harmonic transition-state theory on optB88-vdW//rev-vdW-DF2 run on CH₃N(a) → CH₂N(a) + H(a) on the Al-terminated (100) face of RuAl (remark: the same calculation in rev-vdW-DF2 missed its lab check on barriers) finished: log10(kf/s⁻¹) at 200 °C = 8.6, log10(kf/s⁻¹) at 300 °C = 9.3, log10(kf/s⁻¹) at 400 °C = 9.8, base-10 logarithm of the per-site reverse rate constant in s⁻¹ at 300 °C and unit coverages = 9.9